Q: What does RPBE//r²SCAN+rVV10 give for the reaction HF(g) → F(surface) + 1/2 H2(g) on RuAl(110) + 4.0 F/nm² (adsorbed on the bare surface) (cell area 1.00 nm²) (remark: r2SCAN+rVV10 missed its lab check; a rebuilt layer, which a real surface needn't reach; r2SCAN+rVV10's magnetism here may be an artefact)?
A: The integral reaction energy at this coverage, averaged from zero coverage is -0.73 eV.

Q: What does RPA@PBEsol//r²SCAN+rVV10 give for the reaction HCl(g) → HCl(surface, split or whole) on H-capped Si₀.₅Ge₀.₅(100)-(2×1) (one H per dimer atom) after uptake of 1.6 HCl per nm² (cell area 1.23 nm²) (remark: r2SCAN+rVV10 missed its lab check on metals; a rebuilt layer, which a real surface needn't reach; one random arrangement of the alloy)?
A: The integral reaction energy at this coverage, averaged from zero coverage is -0.82 eV.